DFT results

PBEsol gives Mo3Rh4Ir (space group Cmm2) a lowest optical phonon at the zone centre (negative if imaginary) of 97.35 cm⁻¹.
PET-MAD-S 1.6 (machine-learned potential) predicts that BaAgPb6 (space group P4/mmm, No. 123) (remark: without LO-TO splitting) has a highest zone-center phonon frequency of 93 cm⁻¹.
r2SCAN predicts that hcp Ru (space group P6_3/mmc, No. 194) (biaxial ε_∥ = -1.6%, (0001) plane) (remark: without LO-TO splitting) has a highest zone-center phonon frequency of 255 cm⁻¹.
r2SCAN predicts that ZnAuAg3 (space group Cm, No. 8) (56% unlike-species pairs, Cm ordering) has a density of states within about 0.4 eV of the Fermi level of 0.260 states/eV per atom and an energy relative to the Cm order with 100% unlike pairs of 11.53 meV/atom.
v2-sregTM gives Ti5Pt (space group Cmmm, No. 65) (+3% uniaxial deformation along [010], cell otherwise fixed) a density of states within about 0.2 eV of the Fermi level of 1.189 states/eV per atom.
r2SCAN gives ScBiO3 (space group C2/m, No. 12) a hole mass (harmonic mean over directions) of 1.915 m_e.
r2SCAN gives Ag2ZnSnS4 (space group I-42m, No. 121) a volume of 22.9 Å³ per atom.
HSEsol gives BaMnAs (space group P4/nmm, No. 129) (pressure: 4.5 GPa) (remark: doubtful: it relaxed to a cell whose proportions differ from the given one's by over 8%) a calculated band gap of 0.00 eV.
PET-OMat-S (machine-learned potential) gives Pb2SnZnTe4 (space group P4/mmm, No. 123) a volume of 32.4 Å³ per atom.
LDA gives PdTl2F6 (space group P-3m1) a lowest optical phonon at the zone centre (negative if imaginary) of 59.76 cm⁻¹.
r2SCAN+D3(BJ) gives C10H12N2 (space group P2_1/c, No. 14) (pressure: 2 GPa) a hole mass (harmonic mean over directions) of 1.508 m_e.
LDA gives Li7TaO6 (space group R3) (+0.5% biaxial strain in the (10-10) plane) (remark: doubtful: the differences between the cells may be largely numerical noise or rounding) a mean electron effective mass of 2.24 electron masses.
optB88-vdW predicts that ordered Ta2.5Nb2.5Mn (space group Pmmm, No. 47) has a density of states within about 0.4 eV of the Fermi level of 1.036 states/eV per atom.
PBEsol gives Rb2Pt3S4 (space group Fmmm, No. 69) (biaxial ε_∥ = -2%, (001) plane) a calculated smallest direct gap of 1.400 eV.
r2SCAN+D3(BJ) gives C10H12N2O8S2 (space group P-1, No. 2) a calculated band gap of 3.84 eV.
TPSS gives Pt2TaTe6 (space group C2/m, No. 12) (remark: doubtful: it includes the strain energy of another functional's geometry) a formation energy of -0.22 eV per atom.
PBEsol predicts that LiVPtCd (space group F-43m, No. 216) (remark: doubtful: the gap is so narrow that the bands may be inverted) has a mean electron effective mass of 0.40 electron masses.
HSE06 gives Al7P5As2 (space group I-4m2, No. 119) a calculated smallest direct gap of 2.233 eV.
r2SCAN predicts that Zn2V3MnO8 (space group R-3m) (+1.5% biaxial strain in the (0001) plane, other dimensions held) has a calculated band gap of 0.00 eV.
MS-PBEl gives RuNiF6 (space group R-3, No. 148) a volume of 13.2 Å³ per atom.
PBEsol gives Y2Ag2Al3 (space group C2/m) a density of states within about 0.2 eV of the Fermi level of 0.496 states/eV per atom.
MACE-MPA-0 (machine-learned potential) gives RuRhFe2P4 (space group Pm, No. 6) a bulk modulus of 189 GPa.
SevenNet-0 (machine-learned potential) gives CsHI2 (space group I4/mcm, No. 140) (remark: without LO-TO splitting) a highest zone-center phonon frequency of 711 cm⁻¹.
r2SCAN+D4 gives AgSe2O5 (space group C2/c, No. 15) (remark: doubtful: it includes the strain energy of another functional's geometry) a formation energy of -0.69 eV per atom.